Computed values

bare cubic TaN(100), distorted, MoF6 adsorbed, 1.54 nm² of surface per supercell by transition-state theory on optB88-vdW//r2SCAN+rVV10 (remark: not checked against measurements; a structure isn't fully relaxed; its electronic state is in doubt; the ideal slab's distortion is peculiar to this cell) → activation energy for molecular desorption from the Arrhenius equation at 250 °C 5.01 eV, log10(k_des/s⁻¹) for molecular desorption at 150 °C -41.3, log10(k_des/s⁻¹) for molecular desorption at 250 °C -29.9, log10(k_des/s⁻¹) for molecular desorption at 350 °C -22.1, log10(k_des/s⁻¹) for molecular desorption at 450 °C -16.6
clean (0001) facet of Ru, bis(tert-butylimido)bis(dimethylamido)molybdenum adsorbed, 1.57 nm² of surface per supercell by transition-state theory on optB88-vdW//r2SCAN+rVV10 (remark: not checked against measurements) → activation energy for molecular desorption from the Arrhenius equation at 250 °C 3.36 eV, log10(k_des/s⁻¹) for molecular desorption at 150 °C -16.2, log10(k_des/s⁻¹) for molecular desorption at 250 °C -8.5, log10(k_des/s⁻¹) for molecular desorption at 350 °C -3.3, log10(k_des/s⁻¹) for molecular desorption at 450 °C 0.4